DFT results

DFT-HSE06 run on ZrVMo2N4 in P-1 (remark: doubtful: it includes the strain energy of another functional's geometry) finished: E_f = -0.81 eV atom⁻¹
DFT-HSE06 run on MnPt2PdCo2 in P4mm (remark: doubtful: it includes the strain energy of another functional's geometry) finished: E_f = -0.27 eV atom⁻¹